Formula & Space group & Case & Functional & Electronic dielectric constant supplied to AMSET \\
\hline
Cu$_2$S$_2$Se$_2$SiZn & No. 7 & temperature: 600, bands: hse06, carriers: electrons, doping: 19 & perturbation theory (r²SCAN) & 7.3 \\